Computed values

Calculations on BaTiO3 in C2221 with MS0 (remark: doubtful: it includes the strain energy of another functional's geometry) yield a ΔH_f of -3.4 eV/atom. When BaTiO3 (P4mm) is measured, the formation enthalpy is -3.4266 eV/atom (298 K).

With HSE06, we obtain for Zn_Mn in CrMnAs in No. 129 (1 out of 8) (remark: doubtful: it includes the strain energy of another functional's geometry) an energy of substitution of -0.2 eV.

Calculations on Bi substituting for Ti (11-fold site) in Ti2Sn in P63/mmc (1 in 24) with LDA yield a near-Fermi-level density of states (DOS, window half-width ≈ 0.4 eV) of 1.004 states/eV per atom.

Calculations on Mg5NbO6 in No. 12 with LDA (VWN) yield a theoretical bandgap energy of 0.0 eV.

Calculations on MnPtNi2 in No. 119 with PBEsol yield a lattice parameter a of 3.622 angstrom and a length of lattice vector c of 7.312 angstrom.

Calculations on ScAl2 in No. 191 with PBEsol yield a near-Fermi-level density of states (DOS, window half-width ≈ 0.2 eV) of 0.382 states/eV per atom and a mean magnitude of the group velocity on the Fermi surface of 5.441 10⁵ m/s.

Calculations on the (100) surface of Rb2GeClBr3 in Immm (7.8 Å film) with HSE06 yield a theoretical minimum direct energy gap of 2.312 eV.

With r2SCAN+D3(BJ)-ATM, we obtain for neutral V_B in MgB2S4 in No. 87 (supercell size: 56 atoms, reference: pure elements) (remark: doubtful) a formation energy of 4.4 eV.

Calculations on a neutral B vacancy (site 1 of 3) in Al2B5N7 in Cm (42-atom cell) with HSE06 (remark: doubtful) yield a theoretical largest E_g near the Fermi energy of 1.757 eV.

With vdW-DF2, we obtain for La4SbSe3 in No. 47 a near-Fermi-level density of states (DOS, window half-width ≈ 0.4 eV) of 0.646 states/eV per atom.

With r2SCAN, we obtain for ZrSn2PtS8 in No. 12 a lattice parameter a of 12.51 angstrom, a b lattice parameter of 7.396 angstrom and a length of lattice vector c of 7.137 angstrom.

Calculations on the (010) surface of FeBi2F8 in C2/m (7.3 Å film) with HSE06 yield a surface energy γ of 0.4 J/m^2.